We ran harmonic transition-state theory on RPBE//rev-vdW-DF2 on the reaction N2H4* → 2 NH2* on Ru(10-15) precovered with 8.9 O per nm² (1.35 nm² cell) (remark: the layer rearranges into a higher form than its reference, and a lower one may exist; the search may have missed a lower arrangement of the layer; any barrier to entering the layer is left out) and found that its log10 of the reactive uptake coefficient at 300 °C, excluding site blocking by the layer is -0.1.

When HCHO* → HCO* + H* on Ir(111) at an hfac precoverage of 1.9 nm⁻² (1.61 nm² cell, hfac: hexafluoroacetylacetonate) is calculated with harmonic transition-state theory on r²SCAN+rVV10//rev-vdW-DF2 (remark: the same calculation in rev-vdW-DF2 missed its lab check on clean surfaces' barriers; any barrier to entering the layer is left out; the saddle is mainly another motion than the bond's breaking), the log10 of the reactive uptake coefficient at 300 °C, excluding site blocking by the layer is 0.0.

When the reaction CH3OH* → CH2OH* + H* on Rh(211) precovered with 2.8 CH2CHCH2 per nm² (1.07 nm² cell) is calculated with harmonic transition-state theory on r²SCAN+rVV10//rev-vdW-DF2 (remark: the same calculation in rev-vdW-DF2 missed its lab check on clean surfaces' barriers; any barrier to entering the layer is left out; the slab's lower magnetic state isn't used), the log10 of the reactive uptake coefficient at 300 °C, excluding site blocking by the layer is -2.4.

When the reaction Mo(CH2CHCH2)Cp(CO)2* → MoCp(CO)2* + CH2CHCH2* on Mo(321) precovered with 1.8 CH2CHCH2 per nm² (slab cell with a surface area of 1.67 nm²) is calculated with harmonic transition-state theory on r²SCAN+rVV10//rev-vdW-DF2 (remark: the same calculation in rev-vdW-DF2 missed its lab check on clean surfaces' barriers; the barrier may be far too high, as the path may not begin at the reactant's lowest pose; the layer rearranges into a higher form than its reference, and a lower one may exist; the search may have missed a lower arrangement of the layer; the saddle is mainly another motion than the bond's breaking; may be too fast, as any rise to the separated fragments isn't counted), the log10 of the reactive uptake coefficient at 300 °C, excluding site blocking by the layer is 0.0.